Calculated properties

formula, space group, system, method, result
K6MnTe4, No. 186, (11-20) facet, r2SCAN+rVV10, surface energy per unit area 0.32 J/m^2
Hf36GaSn18P17, No. 164, -, r2SCAN, density 10.28 g/cm3; energy relative to the most stable decomposition products 65 meV per atom; cohesion energy 5.69 eV atom⁻¹; Fermi-level density of states 0.66 per eV per atom
PtTa11N12, No. 155, -, r2SCAN, heat of formation -1.13 eV atom⁻¹
CrVMoO7, No. 2, -, r2SCANh, heat of formation -2.34 eV atom⁻¹